At the PET-OMat-S (machine-learned potential) level, monoclinic C3 N6 Y2 (C2/m) shows an E$_{form}$ of -0.90 eV atom⁻¹.

At the AM05 level, In4Sn (C2/m) (-0.75% biaxial strain in the (001) plane) shows a mean density of states in a window of roughly ±0.2 eV centred on E$_{F}$ of 0.429 states/eV per atom, a strain energy per atom of 0.911 meV per atom and a direction-averaged in-plane stress σ$_{ip}$ (positive for tension) of -0.791 GPa.